DFT results

Formula & System & Theory & Energy of the S = 1 state relative to the S = 0 state [kJ/mol] & Energy of the S = 2 state relative to the S = 0 state [kJ/mol] \\
\hline
gaseous Cr(C9H14Si)2 (C9H14Si has SMILES C[Si](C)(C)c1ccccc1) & from the crystal with space group P212121, 4 formula units per primitive cell & r²SCAN on an unrelaxed geometry taken from a crystal & 126 & 351 \\